Simulation summary

With PET-OMAD-S+D3(BJ) (machine-learned potential), we obtain for Hg2SSe in P3m1 a C44 of 9.61 GPa, a Poisson's ratio νH in the Hill approximation of 0.409, a polycrystalline longitudinal sound velocity of 3.013 km/s, an aggregate shear-wave velocity VS of 1.184 km/s and a ΘD (elastic) of 134.6 K.
Calculations on Ga2B2PSb3 in R3m with MACE-MPA-0 (machine-learned potential) yield a C44 of 29.86 GPa.